Computed values

According to LDA, ZnCdHg₂Te₄ (P-42m, tetragonal) (remark: doubtful: it includes the strain energy of another functional's geometry) has an energy of mixing ΔE_mix (reference states: ZnHg₃Te₄ and ZnCd₃Te₄, both in space group P-43m) of 1.637 meV per atom.